{"formula": "strontium stannate", "sg": "#74", "xc": "DFT-r2SCAN", "total magnetic moment per atom [μB/atom]": 0.00}
{"formula": "mercury indium selenide", "sg": "#82", "xc": "r2SCAN+rVV10", "total magnetic moment per atom [μB/atom]": 0.00}
{"formula": "ThTe", "sg": "Pm-3m", "xc": "r2SCAN+rVV10", "total magnetic moment per atom [μB/atom]": 0.00}
{"formula": "PtCdIn", "sg": "#129", "xc": "DFT-r2SCAN", "total magnetic moment per atom [μB/atom]": 0.00}
{"formula": "KEuSnF6", "sg": "#174", "xc": "r2SCAN+rVV10", "remark": "the magnetic order is undecided", "total magnetic moment per atom [μB/atom]": 0.67}
{"formula": "CaAl2O4", "sg": "P21", "xc": "DFT-r2SCAN", "total magnetic moment per atom [μB/atom]": 0.00}
{"formula": "Mo2MnB2", "sg": "#127", "xc": "DFT-r2SCAN", "total magnetic moment per atom [μB/atom]": 0.00}
{"formula": "MgHfAs2", "sg": "R-3m", "xc": "DFT-r2SCAN", "total magnetic moment per atom [μB/atom]": 0.00}
{"formula": "PtPoTe", "sg": "#164", "xc": "r2SCAN+rVV10", "total magnetic moment per atom [μB/atom]": 0.00}
{"formula": "In2AsSeBr", "sg": "Pmn21", "xc": "DFT-HSE06", "total magnetic moment per atom [μB/atom]": 0.00}
{"formula": "ScMnNi2", "sg": "#225", "xc": "DFT-r2SCAN", "total magnetic moment per atom [μB/atom]": 1.26}
{"formula": "HgBr", "sg": "C2/m", "xc": "optB86b-vdW", "total magnetic moment per atom [μB/atom]": 0.00}
{"formula": "Sr2ZrO4", "sg": "#61", "xc": "DFT-r2SCAN", "total magnetic moment per atom [μB/atom]": 0.00}
{"formula": "KPb3SbTe5", "sg": "#160", "xc": "r2SCAN+rVV10", "total magnetic moment per atom [μB/atom]": 0.00}
{"formula": "lithium scandate", "sg": "#141", "xc": "r2SCAN+rVV10", "total magnetic moment per atom [μB/atom]": 0.00}
{"formula": "Ca2Sb", "sg": "#139", "xc": "optB86b-vdW", "total magnetic moment per atom [μB/atom]": 0.00}
{"formula": "Ca2ZnGa2", "sg": "#63", "xc": "DFT-r2SCAN", "total magnetic moment per atom [μB/atom]": 0.00}
{"formula": "Na2Be(N3)N", "sg": "#14", "xc": "DFT-r2SCAN", "total magnetic moment per atom [μB/atom]": 0.00}
{"formula": "thorium nitride bromide", "sg": "#129", "xc": "rev-vdW-DF2", "total magnetic moment per atom [μB/atom]": 0.00}
{"formula": "LiCa4Sb2N", "sg": "#119", "xc": "DFT-r2SCAN", "total magnetic moment per atom [μB/atom]": 0.00}
{"formula": "LiCuO", "sg": "#216", "xc": "DFT-r2SCAN", "total magnetic moment per atom [μB/atom]": 0.00}
{"formula": "Ca2NBr", "sg": "R-3m", "xc": "r2SCAN+rVV10", "total magnetic moment per atom [μB/atom]": 0.00}
{"formula": "NaAs", "sg": "P21/c", "xc": "DFT-r2SCAN", "total magnetic moment per atom [μB/atom]": 0.00}
{"formula": "LuIrB2", "sg": "#62", "xc": "DFT-r2SCAN", "total magnetic moment per atom [μB/atom]": 0.00}